Calculated properties

formula, case, functional, remark, molecular adsorption energy (negative if bound) [eV]
amorphous SiO2 with 4.1 OH per nm², "(cyclopentadienyl)tris(dimethylamido)hafnium adsorbed on a full inhibitor layer of 2,2,6,6-tetramethyl-3,5-heptanedione (enol) (bound by Hthd + OH* → C11H19O2* + H2O; 1.4 per nm²), 1.45 nm² cell", r2SCAN+rVV10, not checked against measurements; one patch of a glass that a learned potential made; the reference layer relaxed to a lower form; the slab has a lower form, -0.88
a-Si3N4 surface bearing 4.3 NH2 groups and 4.3 NH groups per nm², "RuO4 adsorbed on a full inhibitor layer of benzotriazole (bound by benzotriazole + NH2* → C6H4N3* + NH3; 3.4 per nm²), less one molecule per cell,, 1.16 nm² periodic slab model", HSE06-D3(BJ)//r2SCAN+rVV10, not checked against measurements; one patch of a glass that a learned potential made; the slab has a lower form, -0.68